DFT results

GGA-PBEsol gives Ti5Pd3 (P4/mmm, No. 123) (remark: without LO-TO splitting) a highest phonon wavenumber at q = 0 (without LO–TO splitting) of 307 1/cm.

r2SCAN meta-GGA gives WC-type tantalum carbide (shear strain of +3.38% between the [11-20] and [1-100] directions) (remark: without LO-TO splitting) a highest phonon wavenumber at q = 0 (without LO–TO splitting) of 504 1/cm.

GGA-PBEsol gives AlB2-type ScZn2 (remark: without LO-TO splitting) a highest phonon wavenumber at q = 0 (without LO–TO splitting) of 227 1/cm.

r2SCAN meta-GGA gives ordered Sn0.25Ge0.75O2 (Cmmm, No. 65) (remark: without LO-TO splitting) a highest phonon wavenumber at q = 0 (without LO–TO splitting) of 839 1/cm.

r2SCAN meta-GGA predicts that CuAgZnSiSTe3 (P1, No. 1) ((001)-plane biaxial strain: +1.6%) (remark: without LO-TO splitting) has a highest phonon wavenumber at q = 0 (without LO–TO splitting) of 420 1/cm.

LDA+U predicts that AgCuAl2O4 (P-6m2, No. 187) (remark: without LO-TO splitting) has a highest phonon wavenumber at q = 0 (without LO–TO splitting) of 831 1/cm.

PET-OMat-S+D3(BJ) (machine-learned potential) gives LaAuSe2 (Pnnm) (-4.5% biaxial strain in the (010) plane, other dimensions held) (remark: without LO-TO splitting) a highest phonon wavenumber at q = 0 (without LO–TO splitting) of 225 1/cm.

HSE06 hybrid DFT gives Ta4CuAu2 (Cmmm, No. 65) (remark: without LO-TO splitting) a highest phonon wavenumber at q = 0 (without LO–TO splitting) of 279 1/cm.